Calculations on a vacancy of O in α-quartz GeO2 [P3121] (net spin 0 μB at charge +2 and 1 μB at charge +1) with HISS (remark: one charge is never the lowest (negative U); one vibration describes it poorly; an unsure charge correction; such values missed their lab check) yield a Huang–Rhys factor for lattice relaxation after the charge-state change +1 → +2, evaluated in charge state +2 of 92, an energy of the effective phonon mode at charge +2, 1D configuration coordinate for the +2/+1 transition of 23 meV, an energy of the effective phonon mode at charge +1, 1D configuration coordinate for the +2/+1 transition of 24 meV and a luminescence band width at 0 K for capture of a hole by the defect with charge +1 of 0.51 eV. With r2SCAN, we obtain for a B–vacancy defect pair (B_Ga–V_As) in zinc-blende gallium arsenide [F-43m] (total magnetization (μB): 1 for q = 0, 0 for q = -1, metastable minimum for q = 0) (remark: the same atoms are lower as another defect; a lower electronic state was found; the pair isn't bound at some charges; one vibration describes it poorly; such values missed their lab check) a Huang–Rhys factor for lattice relaxation after the charge-state change -1 → 0, evaluated in charge state 0 of 40, an energy of the effective phonon mode at charge 0, 1D configuration coordinate for the 0/-1 transition of 8 meV, a Huang–Rhys factor for lattice relaxation after the charge-state change 0 → -1, evaluated in charge state -1 of 34, an energy of the effective phonon mode at charge -1, 1D configuration coordinate for the 0/-1 transition of 13 meV and a luminescence band width at 0 K for capture of a hole by the defect with charge -1 of 0.11 eV. Calculations on P on O's site in wurtzite ZnO [P63mc] (net spin 0 μB at charge +3 and 1 μB at charge +2, in a metastable form at charge +3) with HISS (remark: the same atoms are lower as another defect; a lower electronic state was found; it has rearranged away from the named sites; one charge is never the lowest (negative U); one vibration describes it poorly; from an extrapolated curve; such values missed their lab check) yield a Huang–Rhys factor for lattice relaxation after the charge-state change +3 → +2, evaluated in charge state +2 of 67. With HISS, we obtain for a C–Ti defect pair (C_Si–Ti_Si) in beta-silicon nitride [P63/m] (total magnetization (μB): 1 for q = -1, 0 for q = -2, metastable minimum for q = -1) (remark: the spin is unsure; a lower electronic state was found; one vibration describes it poorly; such values missed their lab check) a Huang–Rhys factor for lattice relaxation after the charge-state change -2 → -1, evaluated in charge state -1 of 26, an energy of the effective phonon mode at charge -1, 1D configuration coordinate for the -1/-2 transition of 87 meV, a Huang–Rhys factor for lattice relaxation after the charge-state change -1 → -2, evaluated in charge state -2 of 37, an energy of the effective phonon mode at charge -2, 1D configuration coordinate for the -1/-2 transition of 62 meV and a luminescence band width at 0 K for capture of a hole by the defect with charge -2 of 0.61 eV. With HSE06, we obtain for N on the O site (N_O) in α-alumina (total spin moment of 0 μB in the +1 charge state and 1 μB in the 0 charge state) (remark: the spin is unsure; a lower electronic state was found; one vibration describes it poorly; such values missed their lab check) a Huang–Rhys factor for lattice relaxation after the charge-state change 0 → +1, evaluated in charge state +1 of 25, an energy of the effective phonon mode at charge +1, 1D configuration coordinate for the +1/0 transition of 69 meV, a Huang–Rhys factor for lattice relaxation after the charge-state change +1 → 0, evaluated in charge state 0 of 92, an energy of the effective phonon mode at charge 0, 1D configuration coordinate for the +1/0 transition of 53 meV and a PL FWHM (0 K, electron capture, initial charge +1) of 1.27 eV. Calculations on a Ca–P defect pair (Ca_Ga–P_N) in α-gallium nitride (total magnetization (μB): 0 for q = +1, 1 for q = 0, metastable minimum for q = +1) with HSE06 (remark: it has rearranged away from the named sites; one vibration describes it poorly; from an extrapolated curve; such values missed their lab check) yield a Huang–Rhys factor for lattice relaxation after the charge-state change 0 → +1, evaluated in charge state +1 of 34.